First-principles data

Compound & Symmetry & System & Functional & Seebeck coefficient at 600 K and an electron concentration of 10¹⁹ cm⁻³ in the constant relaxation time approximation [uV/K] & CRTA Seebeck coefficient α at nh = 10¹⁹ cm⁻³ and T = 600 K [uV/K] \\
\hline
Cs₂AuBi & Cmcm, no. 63 & temperature: 600, doping: 19 & a constant relaxation time in r2SCAN & -412 & 505 \\